Compound & Space group & Functional & Result \\
\hline
ZrCuGeSb & P4/nmm & r²SCAN & states at the Fermi level per eV per atom of its element (Zr 4d) 0.27; states at the Fermi level per eV per atom of its element (Cu 3d) 0.028; states at the Fermi level per eV per atom of its element (Ge 4s) 0.022; states at the Fermi level per eV per atom of its element (Ge 4p) 0.14; states at the Fermi level per eV per atom of its element (Sb 5s) 0.002; states at the Fermi level per eV per atom of its element (Sb 5p) 0.090 \\
Ni$_{15}$MnSb$_4$ & P4/mmm & r²SCAN & states at the Fermi level per eV per atom of its element (Mn 3d) 0.14; states at the Fermi level per eV per atom of its element (Ni 3d) 0.73; states at the Fermi level per eV per atom of its element (Sb 5s) 0.021; states at the Fermi level per eV per atom of its element (Sb 5p) 0.45 \\
ZnCu$_2$GeTe$_3$S & Cm & r2SCAN+rVV10 & states at the Fermi level per eV per atom of its element (Cu 3d) 0.013; states at the Fermi level per eV per atom of its element (Zn 3d) 0.001; states at the Fermi level per eV per atom of its element (Ge 4s) 0.006; states at the Fermi level per eV per atom of its element (Ge 4p) 0.001; states at the Fermi level per eV per atom of its element (Te 5s) 0.00; states at the Fermi level per eV per atom of its element (Te 5p) 0.019 \\
Cu$_3$IrSr & Cmcm & r²SCAN & states at the Fermi level per eV per atom of its element (Sr 4d) 0.39; states at the Fermi level per eV per atom of its element (Ir 5d) 0.66; states at the Fermi level per eV per atom of its element (Cu 3d) 0.11 \\